{"formula": "gaseous ZrCl(NMe2)2", "case": "name: chlorobis(dimethylamido)zirconium", "xc": "binary-encounter-Bethe (BEB) theory on G0W0 levels//ωB97X-D3(BJ)", "remark": "not checked against measurements", "total electron-impact ionization cross section at 8 eV [Å²]": 0.442, "total electron-impact ionization cross section at 10 eV [Å²]": 1.26, "total electron-impact ionization cross section at 12 eV [Å²]": 2.55, "total electron-impact ionization cross section at 15 eV [Å²]": 5.54, "total electron-impact ionization cross section at 20 eV [Å²]": 11.3, "total electron-impact ionization cross section at 30 eV [Å²]": 19.2}
{"formula": "gaseous Ir(CNMe)", "case": "name: (methyl isocyanide)iridium", "xc": "binary-encounter-Bethe (BEB) theory on G0W0 levels//ωB97X-D3(BJ)", "remark": "not checked against measurements", "total electron-impact ionization cross section at 8 eV [Å²]": 0.228, "total electron-impact ionization cross section at 10 eV [Å²]": 1.74, "total electron-impact ionization cross section at 12 eV [Å²]": 3.25, "total electron-impact ionization cross section at 15 eV [Å²]": 5.39, "total electron-impact ionization cross section at 20 eV [Å²]": 8.64, "total electron-impact ionization cross section at 30 eV [Å²]": 12.8}
{"formula": "gaseous Ti(C5Me5)(OMe)3", "case": "name: trimethoxo(pentamethylcyclopentadienyl)titanium", "xc": "binary-encounter-Bethe (BEB) theory on G0W0 levels//ωB97X-D3(BJ)", "remark": "not checked against measurements", "total electron-impact ionization cross section at 8 eV [Å²]": 0.0128, "total electron-impact ionization cross section at 10 eV [Å²]": 0.864, "total electron-impact ionization cross section at 12 eV [Å²]": 2.64, "total electron-impact ionization cross section at 15 eV [Å²]": 6.89, "total electron-impact ionization cross section at 20 eV [Å²]": 17.0, "total electron-impact ionization cross section at 30 eV [Å²]": 31.4}
{"formula": "gaseous GaMe(SH)", "case": "name: methyl(sulfanyl)gallium", "xc": "binary-encounter-Bethe (BEB) theory on G0W0 levels//ωB97X-D3(BJ)", "remark": "not checked against measurements", "total electron-impact ionization cross section at 8 eV [Å²]": 0.0352, "total electron-impact ionization cross section at 10 eV [Å²]": 0.365, "total electron-impact ionization cross section at 12 eV [Å²]": 1.20, "total electron-impact ionization cross section at 15 eV [Å²]": 2.67, "total electron-impact ionization cross section at 20 eV [Å²]": 5.32, "total electron-impact ionization cross section at 30 eV [Å²]": 8.58}
{"formula": "gaseous ZrCp(NMe2)3", "case": "name: (cyclopentadienyl)tris(dimethylamido)zirconium", "xc": "binary-encounter-Bethe (BEB) theory on G0W0 levels//ωB97X-D3(BJ)", "remark": "not checked against measurements", "total electron-impact ionization cross section at 8 eV [Å²]": 0.163, "total electron-impact ionization cross section at 10 eV [Å²]": 1.76, "total electron-impact ionization cross section at 12 eV [Å²]": 3.96, "total electron-impact ionization cross section at 15 eV [Å²]": 8.54, "total electron-impact ionization cross section at 20 eV [Å²]": 18.2, "total electron-impact ionization cross section at 30 eV [Å²]": 31.8}
{"formula": "gaseous GaMe(AsH3)", "case": "name: (arsine)(methyl)gallium", "xc": "binary-encounter-Bethe (BEB) theory on G0W0 levels//ωB97X-D3(BJ)", "remark": "not checked against measurements", "total electron-impact ionization cross section at 8 eV [Å²]": 0.152, "total electron-impact ionization cross section at 10 eV [Å²]": 0.758, "total electron-impact ionization cross section at 12 eV [Å²]": 1.58, "total electron-impact ionization cross section at 15 eV [Å²]": 3.35, "total electron-impact ionization cross section at 20 eV [Å²]": 6.43, "total electron-impact ionization cross section at 30 eV [Å²]": 10.2}
{"formula": "gaseous Sn(allyl)2", "case": "name: bis(allyl)tin", "xc": "binary-encounter-Bethe (BEB) theory on G0W0 levels//ωB97X-D3(BJ)", "remark": "not checked against measurements", "total electron-impact ionization cross section at 8 eV [Å²]": 0.0501, "total electron-impact ionization cross section at 10 eV [Å²]": 1.01, "total electron-impact ionization cross section at 12 eV [Å²]": 2.44, "total electron-impact ionization cross section at 15 eV [Å²]": 5.04, "total electron-impact ionization cross section at 20 eV [Å²]": 9.89, "total electron-impact ionization cross section at 30 eV [Å²]": 16.4}
{"formula": "gaseous Cr(CO)5(CNMe)", "case": "name: pentacarbonyl(methyl isocyanide)chromium", "xc": "binary-encounter-Bethe (BEB) theory on G0W0 levels//ωB97X-D3(BJ)", "remark": "not checked against measurements", "total electron-impact ionization cross section at 8 eV [Å²]": 0.175, "total electron-impact ionization cross section at 10 eV [Å²]": 0.906, "total electron-impact ionization cross section at 12 eV [Å²]": 1.58, "total electron-impact ionization cross section at 15 eV [Å²]": 2.96, "total electron-impact ionization cross section at 20 eV [Å²]": 7.77, "total electron-impact ionization cross section at 30 eV [Å²]": 15.9}
{"formula": "gaseous Cu(nacnac)(N2)", "case": "name: (N,N'-dimethyl-2,4-pentanediiminato)(dinitrogen)copper", "xc": "binary-encounter-Bethe (BEB) theory on G0W0 levels//ωB97X-D3(BJ)", "remark": "not checked against measurements", "total electron-impact ionization cross section at 8 eV [Å²]": 0.386, "total electron-impact ionization cross section at 10 eV [Å²]": 1.29, "total electron-impact ionization cross section at 12 eV [Å²]": 2.50, "total electron-impact ionization cross section at 15 eV [Å²]": 5.08, "total electron-impact ionization cross section at 20 eV [Å²]": 11.1, "total electron-impact ionization cross section at 30 eV [Å²]": 20.4}
{"formula": "gaseous FeCpMe(CO)2", "case": "name: dicarbonyl(cyclopentadienyl)(methyl)iron", "xc": "binary-encounter-Bethe (BEB) theory on G0W0 levels//ωB97X-D3(BJ)", "remark": "not checked against measurements", "total electron-impact ionization cross section at 8 eV [Å²]": 0.0102, "total electron-impact ionization cross section at 10 eV [Å²]": 0.538, "total electron-impact ionization cross section at 12 eV [Å²]": 1.48, "total electron-impact ionization cross section at 15 eV [Å²]": 3.37, "total electron-impact ionization cross section at 20 eV [Å²]": 8.06, "total electron-impact ionization cross section at 30 eV [Å²]": 15.7}
{"formula": "gaseous IrCp(CO)(N2)", "case": "name: carbonyl(cyclopentadienyl)(dinitrogen)iridium", "xc": "binary-encounter-Bethe (BEB) theory on G0W0 levels//ωB97X-D3(BJ)", "remark": "not checked against measurements", "total electron-impact ionization cross section at 8 eV [Å²]": 0.223, "total electron-impact ionization cross section at 10 eV [Å²]": 1.19, "total electron-impact ionization cross section at 12 eV [Å²]": 2.71, "total electron-impact ionization cross section at 15 eV [Å²]": 5.11, "total electron-impact ionization cross section at 20 eV [Å²]": 10.1, "total electron-impact ionization cross section at 30 eV [Å²]": 17.6}
{"formula": "gaseous Mo(NtBu)2H", "case": "name: bis(tert-butylimido)hydridomolybdenum", "xc": "binary-encounter-Bethe (BEB) theory on G0W0 levels//ωB97X-D3(BJ)", "remark": "not checked against measurements", "total electron-impact ionization cross section at 8 eV [Å²]": 0.0985, "total electron-impact ionization cross section at 10 eV [Å²]": 0.620, "total electron-impact ionization cross section at 12 eV [Å²]": 1.98, "total electron-impact ionization cross section at 15 eV [Å²]": 5.75, "total electron-impact ionization cross section at 20 eV [Å²]": 13.6, "total electron-impact ionization cross section at 30 eV [Å²]": 24.4}
{"formula": "gaseous Ru(PhEt)", "case": "name: (ethylbenzene)ruthenium", "xc": "binary-encounter-Bethe (BEB) theory on G0W0 levels//ωB97X-D3(BJ)", "remark": "not checked against measurements", "total electron-impact ionization cross section at 8 eV [Å²]": 1.17, "total electron-impact ionization cross section at 10 eV [Å²]": 2.92, "total electron-impact ionization cross section at 12 eV [Å²]": 4.87, "total electron-impact ionization cross section at 15 eV [Å²]": 8.47, "total electron-impact ionization cross section at 20 eV [Å²]": 14.6, "total electron-impact ionization cross section at 30 eV [Å²]": 22.9}
{"formula": "gaseous Mo(OMe)4", "case": "name: tetramethoxomolybdenum", "xc": "binary-encounter-Bethe (BEB) theory on G0W0 levels//ωB97X-D3(BJ)", "remark": "not checked against measurements; a ground state's spin is unsure", "total electron-impact ionization cross section at 8 eV [Å²]": 0.314, "total electron-impact ionization cross section at 10 eV [Å²]": 0.777, "total electron-impact ionization cross section at 12 eV [Å²]": 1.86, "total electron-impact ionization cross section at 15 eV [Å²]": 4.21, "total electron-impact ionization cross section at 20 eV [Å²]": 9.56, "total electron-impact ionization cross section at 30 eV [Å²]": 17.3}
{"formula": "gaseous TaO(OMe)2", "case": "name: dimethoxooxotantalum", "xc": "binary-encounter-Bethe (BEB) theory on G0W0 levels//ωB97X-D3(BJ)", "remark": "not checked against measurements", "total electron-impact ionization cross section at 8 eV [Å²]": 0.0307, "total electron-impact ionization cross section at 10 eV [Å²]": 0.296, "total electron-impact ionization cross section at 12 eV [Å²]": 0.812, "total electron-impact ionization cross section at 15 eV [Å²]": 2.52, "total electron-impact ionization cross section at 20 eV [Å²]": 5.81, "total electron-impact ionization cross section at 30 eV [Å²]": 10.6}
{"formula": "gaseous MoO2(acac)", "case": "name: (acetylacetonato)dioxomolybdenum", "xc": "binary-encounter-Bethe (BEB) theory on G0W0 levels//ωB97X-D3(BJ)", "remark": "not checked against measurements", "total electron-impact ionization cross section at 8 eV [Å²]": 0.0164, "total electron-impact ionization cross section at 10 eV [Å²]": 0.182, "total electron-impact ionization cross section at 12 eV [Å²]": 0.799, "total electron-impact ionization cross section at 15 eV [Å²]": 2.68, "total electron-impact ionization cross section at 20 eV [Å²]": 7.24, "total electron-impact ionization cross section at 30 eV [Å²]": 14.3}
{"formula": "gaseous AlH(SiMe3)", "case": "name: hydrido(trimethylsilyl)aluminium", "xc": "binary-encounter-Bethe (BEB) theory on G0W0 levels//ωB97X-D3(BJ)", "remark": "not checked against measurements", "total electron-impact ionization cross section at 8 eV [Å²]": 0.233, "total electron-impact ionization cross section at 10 eV [Å²]": 0.906, "total electron-impact ionization cross section at 12 eV [Å²]": 2.01, "total electron-impact ionization cross section at 15 eV [Å²]": 4.28, "total electron-impact ionization cross section at 20 eV [Å²]": 8.80, "total electron-impact ionization cross section at 30 eV [Å²]": 14.3}
{"formula": "gaseous Sr(O2CH)", "case": "name: (formato)strontium", "xc": "binary-encounter-Bethe (BEB) theory on G0W0 levels//ωB97X-D3(BJ)", "remark": "not checked against measurements", "total electron-impact ionization cross section at 8 eV [Å²]": 1.80, "total electron-impact ionization cross section at 10 eV [Å²]": 2.77, "total electron-impact ionization cross section at 12 eV [Å²]": 3.56, "total electron-impact ionization cross section at 15 eV [Å²]": 4.72, "total electron-impact ionization cross section at 20 eV [Å²]": 6.36, "total electron-impact ionization cross section at 30 eV [Å²]": 8.31}
{"formula": "gaseous MoCp2Br2", "case": "name: dibromobis(cyclopentadienyl)molybdenum", "xc": "binary-encounter-Bethe (BEB) theory on G0W0 levels//ωB97X-D3(BJ)", "remark": "not checked against measurements", "total electron-impact ionization cross section at 8 eV [Å²]": 0.308, "total electron-impact ionization cross section at 10 eV [Å²]": 2.12, "total electron-impact ionization cross section at 12 eV [Å²]": 5.57, "total electron-impact ionization cross section at 15 eV [Å²]": 10.9, "total electron-impact ionization cross section at 20 eV [Å²]": 19.5, "total electron-impact ionization cross section at 30 eV [Å²]": 31.0}
{"formula": "gaseous InMe2(NMe3)", "case": "name: dimethyl(trimethylamine)indium", "xc": "binary-encounter-Bethe (BEB) theory on G0W0 levels//ωB97X-D3(BJ)", "remark": "not checked against measurements", "total electron-impact ionization cross section at 8 eV [Å²]": 0.551, "total electron-impact ionization cross section at 10 eV [Å²]": 1.34, "total electron-impact ionization cross section at 12 eV [Å²]": 2.35, "total electron-impact ionization cross section at 15 eV [Å²]": 4.67, "total electron-impact ionization cross section at 20 eV [Å²]": 9.58, "total electron-impact ionization cross section at 30 eV [Å²]": 16.8}
{"formula": "gaseous Rh(hfac)(cod)", "case": "name: (1,5-cyclooctadiene)(hexafluoroacetylacetonato)rhodium", "xc": "binary-encounter-Bethe (BEB) theory on G0W0 levels//ωB97X-D3(BJ)", "remark": "not checked against measurements", "total electron-impact ionization cross section at 8 eV [Å²]": 0.0168, "total electron-impact ionization cross section at 10 eV [Å²]": 0.728, "total electron-impact ionization cross section at 12 eV [Å²]": 2.40, "total electron-impact ionization cross section at 15 eV [Å²]": 6.07, "total electron-impact ionization cross section at 20 eV [Å²]": 14.4, "total electron-impact ionization cross section at 30 eV [Å²]": 28.4}
{"formula": "gaseous RuCpH", "case": "name: (cyclopentadienyl)hydridoruthenium", "xc": "binary-encounter-Bethe (BEB) theory on G0W0 levels//ωB97X-D3(BJ)", "remark": "not checked against measurements", "total electron-impact ionization cross section at 8 eV [Å²]": 0.147, "total electron-impact ionization cross section at 10 eV [Å²]": 1.26, "total electron-impact ionization cross section at 12 eV [Å²]": 2.83, "total electron-impact ionization cross section at 15 eV [Å²]": 5.32, "total electron-impact ionization cross section at 20 eV [Å²]": 9.45, "total electron-impact ionization cross section at 30 eV [Å²]": 15.0}
{"formula": "gaseous InMe2(AsH3)", "case": "name: (arsine)dimethylindium", "xc": "binary-encounter-Bethe (BEB) theory on G0W0 levels//ωB97X-D3(BJ)", "remark": "not checked against measurements", "total electron-impact ionization cross section at 8 eV [Å²]": 0.438, "total electron-impact ionization cross section at 10 eV [Å²]": 1.11, "total electron-impact ionization cross section at 12 eV [Å²]": 2.12, "total electron-impact ionization cross section at 15 eV [Å²]": 4.28, "total electron-impact ionization cross section at 20 eV [Å²]": 8.28, "total electron-impact ionization cross section at 30 eV [Å²]": 13.5}
{"formula": "gaseous FeCp(SiH3)(CO)", "case": "name: carbonyl(cyclopentadienyl)(silyl)iron", "xc": "binary-encounter-Bethe (BEB) theory on Hartree-Fock orbitals with an ωB97M-V threshold", "remark": "not checked against measurements", "total electron-impact ionization cross section at 8 eV [Å²]": 0.00637, "total electron-impact ionization cross section at 10 eV [Å²]": 0.422, "total electron-impact ionization cross section at 12 eV [Å²]": 1.39}